Calculated properties

rocksalt lanthanum monosulfide [Fm3̄m] | HSEsol | TO phonon at Γ: 274 cm⁻¹
rock-salt BaSe [Fm-3m] | BEEF-vdW | TO phonon at Γ: 99.0 cm⁻¹; vs lab value: zone-centre TO phonon 100 cm⁻¹
delafossite CuFeO2 [R-3m] | r2SCAN+D3 (remark: the highest polar mode's) | TO phonon at Γ: 624 cm⁻¹
NaCl-type strontium sulfide | BEEF-vdW | TO phonon at Γ: 170 cm⁻¹; vs lab value: zone-centre TO phonon 185 cm⁻¹
indium antimonide-I | r2SCAN0 | TO phonon at Γ: 183 cm⁻¹; vs lab value: zone-centre TO phonon 179 cm⁻¹ (single crystal, 298 K, substrate, Raman scattering)
rocksalt nickel oxide | r2SCANh | TO phonon at Γ: 395 cm⁻¹; vs lab value: zone-centre TO phonon 390 cm⁻¹ (rock-salt, far-IR reflectance)
bismuthinite (bismuth sulfide) | r2SCANh (remark: the highest polar mode's) | TO phonon at Γ: 313 cm⁻¹
cubic silver molybdate | GGA-PBEsol (remark: the highest polar mode's) | TO phonon at Γ: 768 cm⁻¹
cubic perovskite potassium magnesium fluoride | AM05 (remark: the highest polar mode's) | TO phonon at Γ: 437 cm⁻¹
monoclinic lanthanum vanadate | r2SCANh (remark: the highest polar mode's) | TO phonon at Γ: 902 cm⁻¹
zirconium trisulfide [P2₁/m] | r2SCAN0 (remark: the highest polar mode's) | TO phonon at Γ: 568 cm⁻¹
lithium trivanadate [P2₁/m] | PBE0 (remark: the highest polar mode's) | TO phonon at Γ: 1099 cm⁻¹
1T-ZrS2 [P-3m1] | B3LYP (remark: it relaxed far from the starting structure; the highest polar mode's) | TO phonon at Γ: 333 cm⁻¹
rock-salt MnO [Fm-3m] | vdW-DF3-opt2 (remark: the mean of the levels into which its lower symmetry splits it) | TO phonon at Γ: 151 cm⁻¹; vs lab value: zone-centre TO phonon 262 cm⁻¹ (infrared reflectivity oscillator fit)
zincblende indium arsenide [F4̄3m] | vdW-DF3-opt2 | TO phonon at Γ: 204 cm⁻¹; vs lab value: zone-centre TO phonon 27 meV (zincblende)
rocksalt calcium oxide | revPBE+D3 | TO phonon at Γ: 280 cm⁻¹; vs lab value: zone-centre TO phonon 8.8 THz (rock salt, 293 K, inelastic neutron scattering)
cubic barium fluoride | vdW-DF-cx | TO phonon at Γ: 181 cm⁻¹; vs lab value: zone-centre TO phonon 184 cm⁻¹ (infrared absorption)
zincblende cadmium telluride [F4̄3m] | rVV10 | TO phonon at Γ: 133 cm⁻¹; vs lab value: zone-centre TO phonon 140 cm⁻¹ (single crystal, 293 K, polished on pitch, infrared reflectivity)
rock-salt TmTe [Fm-3m], 4f electrons in the valence | r2SCAN0 | TO phonon at Γ: 105 cm⁻¹; vs lab value: zone-centre TO phonon 115 cm⁻¹ (IR reflectivity)
zincblende zinc selenide [F4̄3m] | r2SCAN0 | TO phonon at Γ: 208 cm⁻¹; vs lab value: zone-centre TO phonon 215 cm⁻¹ (infrared absorption maximum)
cubic zirconia | LAK | TO phonon at Γ: 223 cm⁻¹; vs lab value: zone-centre TO phonon 354 cm⁻¹ (fluorite)
antifluorite magnesium silicide | revPBE | TO phonon at Γ: 266 cm⁻¹; vs lab value: zone-centre TO phonon 271 cm⁻¹ (300 K, dispersive Fourier reflection spectroscopy)
ferroelectric sodium nitrite | RPBE (remark: the highest polar mode's) | TO phonon at Γ: 1295 cm⁻¹
wurtzite cadmium sulfide | HSE06+D3 (remark: the highest polar mode's) | TO phonon at Γ: 247 cm⁻¹; vs lab value: zone-centre TO phonon 235 cm⁻¹ (wurtzite, E1 (E perpendicular to c))